Computed values

At the PBEsol level, SrTi2Bi2O (P4/mmm) shows a density of 7.65 g/cm³, an energy above competing phases of 46 meV/atom and a states at Fermi level of 0.60 per eV per atom.